Calculated properties

When atomic Si adsorbed on Si-terminated tetragonal WSi2(112) precovered with 4.8 Cl per nm² (supercell area of 1.24 nm²) is calculated with rev-vdW-DF2, the net Bader charge of the adsorbate is 0.04 e, the ΔΦ_ads is -0.05 eV and the highest adsorbate normal-mode frequency (harmonic approximation) is 262 cm-1.
When CHOH on the Ru(10-15) surface at a p-cymene precoverage of 0.6 molecules nm⁻² (1.69 nm² cell, cymene: p-cymene) is calculated with rev-vdW-DF2 (remark: the search may have missed a lower arrangement of the layer), the net Bader charge of the adsorbate is -0.31 e, the ΔΦ_ads is 0.11 eV and the highest adsorbate normal-mode frequency (harmonic approximation) is 3290 cm-1.
When the enol of pentane-2,4-dione adsorbed on the clean (100) face of TaC (non-dissociative adsorption, θ = 0.78 nm⁻²) is calculated with r2SCAN+rVV10, the net Bader charge of the adsorbate is -1.15 e and the change in work function on adsorption (ΔΦ) is -0.04 eV.
When the CH2 adsorbate on the Co/Si-terminated CoSi2(110) facet is calculated with rev-vdW-DF2, the net Bader charge of the adsorbate is -1.22 e, the work function change upon adsorption at one adsorbate per 1.21 nm² is -0.17 eV and the highest adsorbate normal-mode frequency (harmonic approximation) is 3027 cm-1.